First-principles data

C16H10ClCuN5O (P-1) | r2SCAN+rVV10 | field gradient Vzz (Cu): 2.42 ×10²¹ V/m² | field gradient's asymmetry (Cu): 0.99 | quadrupole coupling size (Cu): 12.9 MHz | highest NQR line (Cu): 7.41 MHz | field gradient Vzz (O): 12.0 ×10²¹ V/m² | field gradient's asymmetry (O): 0.58
TaNbAu2 (Pmma) | r2SCAN | formation energy: -0.12 eV per atom
CoGeOSe (Pca21) | r2SCAN | Neel temperature: 123 K | mean field temperature: 250 K | Curie Weiss temperature: -487 K | magnon bandwidth: 56 meV | fastest magnon speed: 29 km/s
AsGe2La6S3 (C2/m) | r2SCAN+rVV10 | absorption of a small sphere in water (400 to 700 nm): 14 μm²/μm³ | absorption of a small sphere in water (700 to 1350 nm): 8.0 μm²/μm³
PtSiV6 (Pm-3) | r2SCAN | mean Bader basin volume (V): 11.0 Å³ | mean Bader basin volume (Pt): 22.0 Å³ | mean Bader basin volume (Si): 18.1 Å³
CaScRh2 (P4/mmm) | r2SCAN | reflectance (450 nm): 33 % | reflectance (550 nm): 55 % | reflectance (633 nm): 58 % | reflectance (650 nm): 60 %
CN2Ti3 (Immm) | r2SCAN | absorption of a small sphere in water (400 to 700 nm): 21 μm²/μm³ | absorption of a small sphere in water (700 to 1350 nm): 11 μm²/μm³
Br7Cs3Ge2 (I4/mmm) | r2SCAN+rVV10 | mean electron effective mass: 0.24 electron masses